{"formula": "rutile GeO2", "sg": "No. 136", "case": "ε_biax = -1% in the (001) plane", "xc": "PBEsol", "strain along the (001) plane normal [%]": 0.660}
{"formula": "defect chalcopyrite ZnIn2Te4", "case": "ε_biax = +1.6% in the (001) plane", "xc": "PBE", "strain along the (001) plane normal [%]": -1.504}
{"formula": "TiTaNbCo9", "sg": "P4mm", "case": "+1% biaxial strain in the (001) plane", "xc": "PBE", "strain along the (001) plane normal [%]": -0.961}
{"formula": "NaYBi6", "sg": "P4/mmm", "case": "-3% biaxial strain in the (001) plane", "xc": "PBEsol", "strain along the (001) plane normal [%]": 3.995}
{"formula": "EuTiO3", "sg": "No. 140", "case": "ε_biax = +2.4% in the (001) plane", "xc": "LDA", "strain along the (001) plane normal [%]": -1.576}
{"formula": "CuSn3O4", "sg": "No. 99", "case": "ε_biax = +3% in the (001) plane", "xc": "rev-vdW-DF2", "strain along the (001) plane normal [%]": -3.446}
{"formula": "anatase TiO2", "sg": "I41/amd", "case": "-0.75% biaxial strain in the (001) plane", "xc": "PBEsol", "strain along the (001) plane normal [%]": 1.204}
{"formula": "ZrCuInBi", "sg": "No. 129", "case": "ε_biax = -1% in the (001) plane", "xc": "PBE", "remark": "doubtful", "strain along the (001) plane normal [%]": 1.174}